Computed values

CH3O adsorbed on Rh(111) precovered with 9.9 CO per nm², 1.01 nm² cell; r2SCAN+rVV10//rev-vdW-DF2 (remark: the same calculation in rev-vdW-DF2 missed its lab check on clean surfaces; the slab's lower magnetic state isn't used); formation energy relative to CH$_{4}$(g), H$_{2}$O(g) and H$_{2}$(g): 1.06 eV; E$_{ads}$ − E$_{ads}$(clean surface), positive if weaker: 0.27 eV
substitutional N at the O site in low-density amorphous InGaZnO$_{4}$ (ρ = 5.24 g/cm³), at an O site originally bonded to Zn at 1.99 Å, Zn at 2.00 Å, In at 2.05 Å, In at 2.16 Å, Fermi level at the conduction band minimum, against ½N2 and ½O2; HSE06 (relaxed in HSE06) (remark: a learned potential made the glass; not checked against measurements, and a related check on crystals missed; one site in one model); formation energy of the defect in the +1 charge state: 5.68 eV; formation energy of the defect in the 0 charge state: 4.81 eV; formation energy of the defect in the -1 charge state: 3.74 eV
F_O defect in a-In-Ga-Zn-O with a cation ratio of In:Ga:Zn = 3:1:1, at an O site originally bonded to Zn at 1.96 Å, Zn at 2.06 Å, In at 2.08 Å, Zn at 2.14 Å, Fermi level at the conduction band minimum, against ½F2 and ½O2; DD-PBE0 (remark: a learned potential made the glass; not checked against measurements; one site in one model); formation energy of the defect in the +1 charge state: -1.17 eV
NH$_{2}$N/Ru(10-11); RPBE//rev-vdW-DF2 (remark: the same calculation in rev-vdW-DF2 missed its lab check); formation energy w.r.t. NH$_{3}$(g) + H$_{2}$(g): 1.31 eV
CH$_{3}$CHCHC/HfSi(210) (Si termination, lattice parameters b < c < a); RPBE//rev-vdW-DF2 (remark: the same calculation in rev-vdW-DF2 missed its lab check); formation energy w.r.t. CH$_{4}$(g) + H$_{2}$(g): 4.59 eV
Al(CH$_{3}$)/Mo(321); RPBE//rev-vdW-DF2 (remark: the same calculation in rev-vdW-DF2 missed its lab check); ΔE$_{f}$ (vs. Al(s), CH$_{4}$(g), H$_{2}$(g)): -0.65 eV
NiCl adsorbed on Al/Ni-terminated NiAl(110) precovered with 7.5 AlCl per nm², 0.94 nm² cell; rev-vdW-DF2 (remark: this method missed its lab check on clean surfaces; the layer rearranges into a higher form than its reference, and a lower one may exist); ΔE$_{f}$ (vs. Ni(s), HCl(g), H$_{2}$(g)): 0.12 eV; E$_{ads}$ − E$_{ads}$(clean surface), positive if weaker: 0.60 eV
MeCp adsorbed on Ir(111); rev-vdW-DF2 (remark: this method missed its lab check); formation energy w.r.t. CH$_{4}$(g) + H$_{2}$(g): 4.09 eV
O vacancy capturing one H in amorphous In-Zn-O (In:Zn = 1:5), mean over 5 sites with 1 In + 3 Zn around the site, Fermi level at the conduction band minimum, against ½O2 and ½H2; HSE06 (remark: a learned potential made the glass; not checked against measurements; some of its traps are shallow in r2SCAN, and may ionise in a larger cell); formation energy of the defect in the -1 charge state: 4.16 eV
Ta(HI)(NH)I adsorbed on the nitrogen-terminated (10-11) face of epsilon-phase TaN; RPBE//rev-vdW-DF2 (remark: the same calculation in rev-vdW-DF2 missed its lab check); formation energy relative to Ta(s), HI(g), NH$_{3}$(g) and H$_{2}$(g): -2.75 eV
F_O defect in a-In-Zn-O (In/Zn = 1/3), at an O site originally bonded to Zn at 1.93 Å, Zn at 2.02 Å, Zn at 2.03 Å, In at 2.11 Å, Fermi level at the conduction band minimum, against ½F2 and ½O2; HSE06 (remark: a learned potential made the glass; not checked against measurements; one site in one model); formation energy of the defect in the +1 charge state: -0.72 eV
interstitial H near the interface in model 2 of a-SiO$_{2}$ on a-InGaZnO$_{4}$, 0.4 Å into the amorphous SiO2 from interface 2, bonded to 1 O at charge +1, bonded to 1 Zn at charge -1, Fermi level at the VBM of amorphous InGaZnO4, against H2 molecules; r2SCAN (remark: one site in one model; the H stays a proton, with its electrons on the stack's own atoms; not checked against measurements); formation energy, charge state 0: 1.15 eV
Al(CH3CH(CH2)CH3)Cp adsorbed on Al/Co-terminated CoAl(110); RPBE//rev-vdW-DF2 (remark: the same calculation in rev-vdW-DF2 missed its lab check; the program warned about an electronic state); ΔE$_{f}$ (vs. Al(s), CH$_{4}$(g), H$_{2}$(g)): 8.36 eV
N on O's site in amorphous In-Ga-Zn oxide (In:Ga:Zn = 1:3:2), at an O site originally bonded to Ga at 1.84 Å, Zn at 1.89 Å, In at 2.16 Å, Fermi level at the conduction band minimum, against ½N2 and ½O2; HSE06 (remark: a learned potential made the glass; not checked against measurements, and a related check on crystals missed; one site in one model; may include the glass's own relaxation); formation energy of the defect in the +1 charge state: 5.91 eV; formation energy of the defect in the -1 charge state: 3.71 eV
adsorbed CH$_{3}$CH$_{2}$CH$_{2}$CH$_{2}$ on Al/Rh-terminated RhAl(110); optB88-vdW//rev-vdW-DF2 (remark: the same calculation in rev-vdW-DF2 missed its lab check); formation energy w.r.t. CH$_{4}$(g) + H$_{2}$(g): 2.22 eV
adsorbed SiFI on Ni/Si-terminated NiSi(111); rev-vdW-DF2 (remark: this method missed its lab check; the surface itself rearranges; an adsorbate has partly split); formation energy ΔE$_{f}$ with respect to gaseous HF, SiH$_{4}$, HI and H$_{2}$: -3.03 eV
N_O defect in a-In-Zn-O (In/Zn = 1/2), at an O site originally bonded to Zn at 1.95 Å, Zn at 2.03 Å, In at 2.12 Å, In at 2.51 Å, Fermi level at the conduction band minimum, against ½N2 and ½O2; HISS (remark: a learned potential made the glass; not checked against measurements, and a related check on crystals missed; one site in one model); formation energy of the defect in the -1 charge state: 4.14 eV
TiCp2 adsorbed on Al-terminated Al3Ti(110); optB88-vdW//rev-vdW-DF2 (remark: the same calculation in rev-vdW-DF2 missed its lab check; a bond is so stretched that an adsorbate may be little more than its pieces; some starts fell apart, so it may be short-lived); ΔE$_{f}$ (vs. Ti(s), CH$_{4}$(g), H$_{2}$(g)): 9.51 eV
cyclo[CCHCHCHCHCH] adsorbed on Si-terminated Mo3Si(110); rev-vdW-DF2 (remark: this method missed its lab check); formation energy w.r.t. CH$_{4}$(g) + H$_{2}$(g): 6.13 eV
interstitial O in non-crystalline In$_{2}$O$_{3}$, at a site where it rests at charge 0 as a peroxide ion, with O bonded to In at 2.18 Å, In at 2.49 Å, In at 2.54 Å, and O bonded to In at 2.11 Å, In at 2.36 Å, In at 2.45 Å, Fermi level at the conduction band minimum, against ½O2; DD-PBE0 (remark: a learned potential made the glass; not checked against measurements, and a related check on crystals missed; one site in one model); formation energy of the defect in the 0 charge state: 1.15 eV; formation energy of the defect in the -2 charge state: -1.33 eV
AlI4 adsorbed on Al-terminated θ-CuAl2(001); optB88-vdW//rev-vdW-DF2 (remark: the same calculation in rev-vdW-DF2 missed its lab check; an adsorbate has partly split; some starts fell apart, so it may be short-lived); ΔE$_{f}$ (vs. Al(s), HI(g), H$_{2}$(g)): -6.97 eV
Hf(HN(CH3)2)N adsorbed on Hf/N-terminated HfN(100); optB88-vdW//rev-vdW-DF2 (remark: the same calculation in rev-vdW-DF2 missed its lab check; the program warned about an electronic state); formation energy relative to Hf(s), CH$_{4}$(g), NH$_{3}$(g) and H$_{2}$(g): 0.71 eV
atomic C adsorbed on Ni-terminated δ-Ni2Si(100) (axes b < a < c); r2SCAN+rVV10//rev-vdW-DF2 (remark: the same calculation in rev-vdW-DF2 missed its lab check); formation energy w.r.t. CH$_{4}$(g) + H$_{2}$(g): 2.55 eV
Cl on O's site in amorphous In-Zn oxide (In:Zn = 5:1), at an O site originally bonded to In at 2.10 Å, In at 2.11 Å, In at 2.15 Å, Fermi level at the conduction band minimum, against ½Cl2 and ½O2; r2SCAN (remark: a learned potential made the glass; not checked against measurements; one site in one model; may include the glass's own relaxation; in a larger cell the conduction band may take its electrons; includes a lasting rearrangement of the glass); formation energy of the defect in the -1 charge state: 4.19 eV